rhombohedral Ga5AlAs6 (R3), point defect O(As) (site 4 of 4), on 1 of 12 sublattice sites | WC (remark: doubtful: it includes the strain energy of another functional's geometry) | substitution energy -1.21 eV
monoclinic WMoSi4 (P2), point defect Ta(W) (site 2 of 3), on 1 of 6 sublattice sites | PET-OMAD-S (machine-learned potential) | substitution energy -0.41 eV
trigonal potassium hexafluoroplatinate (P-3m1), point defect Cs(K), on 1 of 12 sublattice sites | PET-OMAD-S (machine-learned potential) | substitution energy 0.06 eV
orthorhombic zirconium disilicide (Fddd), point defect Ni(Si), on 1 of 24 sublattice sites | PET-OMat-S (machine-learned potential) | substitution energy 1.01 eV
triclinic In2PO5 (P-1), point defect As(O) (site 1 of 5), on 1 of 20 sublattice sites | PBEsol | substitution energy 6.26 eV
zinc-blende beryllium selenide (F-43m), point defect As(Se), on 1 of 27 sublattice sites | PBEsol | substitution energy 2.54 eV
Ge3N4 (I-43d), Sb substituting for Ge, 1 in 12 | LDA (remark: doubtful: it includes the strain energy of another functional's geometry) | substitution energy 3.37 eV
rhombohedral InGaSSe (R3m), point defect Cl(S) (next to 3 In), on 1 of 8 sublattice sites | r²SCAN+D3(BJ) | substitution energy 0.76 eV